Simulation summary

Compound & Symmetry & System & Theory & Remark & Result \\
\hline
Sc2Rh5B2Si & P4/mbm & Bi substituting for Si, 1 in 4 & AM05 & doubtful: it includes the strain energy of another functional's geometry & substitution energy E_sub 2.81 eV \\
(100)-oriented Ag2Al2Ba surface & P4/nmm, #129 & 4.6 Å slab & HSE06 & doubtful: it includes the strain energy of another functional's geometry & E_surf 0.71 J m-2 \\
(110)-oriented Te4Ti3 surface & C2/m, #12 & 3.6 Å slab & LDA & - & electronic density of states near the Fermi level (within about 0.2 eV) 1.895 states/eV per atom \\
ordered Sn0.4Ge0.2Si0.4 & C2/m, #12 & - & PBEsol & - & atomic volume 25.8 Å3/atom \\
Ni2Si4Zr3 & C2/m, #12 & - & r2SCAN+rVV10 & - & atomic volume 15.2 Å3/atom \\
Al3CoCuRh & C2, #5 & Ni at the Rh position, sublattice concentration 1/4 & HSE06 & - & electronic density of states near the Fermi level (within about 0.4 eV) 0.297 states/eV per atom \\
C3Mo3TaW2 & Cm, #8 & neutral Mo vacancy (site 2 of 3), cell size N_atoms = 27 & WC & - & electronic density of states near the Fermi level (within about 0.4 eV) 0.435 states/eV per atom \\
MgO4SnZn2 & Cm, #8 & - & HSE12 & - & calculated band gap Eg 2.62 eV \\